HSEsol+SOC gives Pd3Al (I4/mcm) a near-Fermi-level density of states (DOS, window half-width ≈ 0.4 eV) of 0.341 states/eV per atom.

r2SCAN predicts that iron phosphide (Fe2P) (I4/mcm) (remark: without LO-TO splitting) has an ω_max(Γ) of 430 cm^-1.